First-principles data

When rhombohedral Cs4ZnPAs (R3m, No. 160) is calculated with PBEsol, the volume is 42 Å³ per atom.
When monoclinic Ta3VS10 (Pm, No. 6) is calculated with r2SCAN, the calculated band gap is 0.8 eV.